DFT results

## CdSn2O3 (cadmium tin oxide) (space group P2_1/m, No. 11)
DFT-PBEsol results
average volume per atom: 17 Å^3/atom